Simulation summary

Calculations on La3ZrO (Pm-3m) with r²SCAN+rVV10 yield a modulus of elasticity in shear of 30 GPa and an elastic modulus of 79 GPa.

Calculations on LaY3S6 (#148) with r²SCAN+rVV10 yield a modulus of elasticity in shear of 22 GPa and an elastic modulus of 60 GPa.

Calculations on Zn3Se2S (Cc) with r²SCAN+rVV10 yield a modulus of elasticity in shear of 32 GPa and an elastic modulus of 83 GPa.

With DFT (r2SCAN), we obtain for Ta5Mo4Fe (R-3m) a modulus of elasticity in shear of 96 GPa and an elastic modulus of 254 GPa.

Calculations on Cr3Te2S2 (#12) with DFT (r2SCAN) yield a modulus of elasticity in shear of 31 GPa and an elastic modulus of 79 GPa.

With DFT (r2SCAN), we obtain for Mn2VO5 (#15) a modulus of elasticity in shear of 53 GPa and an elastic modulus of 137 GPa.

Calculations on Sc4Ga4O11 (#1) with DFT (r2SCAN) yield a modulus of elasticity in shear of 71 GPa and an elastic modulus of 182 GPa.

Calculations on Ni3AlO6 (#11) with DFT (r2SCAN) yield a modulus of elasticity in shear of 79 GPa and an elastic modulus of 200 GPa.

Calculations on N2S3O (#9) with r²SCAN+rVV10 yield a modulus of elasticity in shear of 6 GPa and an elastic modulus of 15 GPa.

Calculations on perovskite TbRhO3 with r²SCAN+rVV10 yield a modulus of elasticity in shear of 80 GPa and an elastic modulus of 213 GPa.

With r²SCAN+rVV10, we obtain for GeSi7 (#215) a modulus of elasticity in shear of 67 GPa and an elastic modulus of 163 GPa.

Calculations on K2Cd(CO3)2 (#166) with DFT (r2SCAN) yield a modulus of elasticity in shear of 17 GPa and an elastic modulus of 47 GPa.